1. CaZnPF in P4/nmm, at 600 K: r2SCAN lattice thermal conductivity along the a axis within a single 100 nm grain 2.5 W/m·K, b-axis lattice thermal conductivity of a single 100 nm grain 2.5 W/m·K, phonon thermal conductivity in the c direction inside one 100 nm grain 1.1 W/m·K
2. NaScAs₂O₇ in C2: r2SCAN electronic contribution to the dielectric constant 3.13, index of refraction (n) 1.77, birefringence magnitude 0.029, reflectance in the transparent region below the gap 0.077, αe 14.2 Å³ per formula unit, highest infrared-active longitudinal optical mode frequency 974 cm^-1
3. C₈H₅N₄NaO₄ in P1̄, mobile holes (h⁺): r2SCAN + spin-orbit coupling (remark: The holes are so heavy that they may hop rather than move in bands, which the calculation assumes) S (900 K, doping 1e+18 cm⁻³) 795 uV/K, S (900 K, doping 1e+19 cm⁻³) 599 uV/K, S (900 K, doping 1e+20 cm⁻³) 400 uV/K, S (900 K, doping 1e+21 cm⁻³) 192 uV/K
4. CaBiCuS₃ in P2₁/m, electrons as charge carriers: r2SCAN + spin-orbit coupling (remark: The undoped crystal's own electrons and holes change the coefficient by 10 μV/K or more up to 10¹⁸ per cm³ at 600 K and up to 10¹⁹ at 900 K, and the second set's often at heavier doping and lower temperature too. Those values hang on the gap, and on giving electrons and holes the same relaxation time. r2SCAN usually makes a gap too narrow. HSE06 gives these bands a gap of 1.22 eV) S (300 K, doping 1e+18 cm⁻³) -519 uV/K, S (300 K, doping 1e+19 cm⁻³) -322 uV/K, S (300 K, doping 1e+20 cm⁻³) -131 uV/K, S (300 K, doping 1e+21 cm⁻³) -27 uV/K
5. aluminium monotelluride in P6₃/mmc, electrons as charge carriers: HSE06 + spin-orbit coupling S (600 K, doping 1e+18 cm⁻³) -639 uV/K, S (600 K, doping 1e+19 cm⁻³) -441 uV/K, S (600 K, doping 1e+20 cm⁻³) -246 uV/K, S (600 K, doping 1e+21 cm⁻³) -81 uV/K
6. In7GeIrO8 in F-43m: r2SCAN Kurtz–Perry effective second-harmonic generation coefficient dKP 40.7 pm/V, maximum second-order NLO coefficient d for co-polarized fundamental and SH waves 55.6 pm/V, index of refraction (n) 2.621, Miller coefficient 0.201 pm/V
7. SrP₂ in P2₁/c, at 300 K: r2SCAN phonon thermal conductivity along the a axis 1.6 W/m·K, lattice contribution to the b-axis thermal conductivity 1.3 W/m·K, κL along c 1.4 W/m·K
8. Ag2Ga2TeS3 in C2: r2SCAN (remark: signs depend on the cell's orientation) Pockels coefficient r12 1.48 pm/V, Pockels coefficient r61 0.76 pm/V
9. RbCd(CO₃)F in P6̄c2: r2SCAN (remark: signs depend on the cell's orientation) Pockels coefficient r22 -2.49 pm/V
10. Ag₂ZnGeTe₄ in I4̄: r2SCAN + spin-orbit coupling (remark: The undoped crystal's own electrons and holes change the coefficient by 10 μV/K or more up to 10¹⁹ per cm³ at 600 K and up to 10¹⁹ at 900 K, and the second set's often at heavier doping and lower temperature too. Those values, of which some even have their sign reversed, hang on the gap, and on giving electrons and holes the same relaxation time. r2SCAN usually makes a gap too narrow. HSE06 gives these bands a gap of 0.72 eV) intrinsic electrical conductivity divided by the relaxation time at room temperature 0.0033 ×10¹⁸ per Ω m s, intrinsic electrical conductivity divided by the relaxation time at 600 K 0.17 ×10¹⁸ per Ω m s, intrinsic electrical conductivity divided by the relaxation time at 900 K 0.88 ×10¹⁸ per Ω m s
11. Ca₅Sn₂P₆ in Pbam: r2SCAN square root of the per-axis mean-square displacement (MSD) of Ca at 298 K 0.104 Å, square root of the per-axis mean-square displacement (MSD) of Sn at 298 K 0.088 Å, square root of the per-axis mean-square displacement (MSD) of P at 298 K 0.096 Å
12. lead thiosilicate in P2₁/c: r2SCAN highest infrared-active longitudinal optical mode frequency 551 cm^-1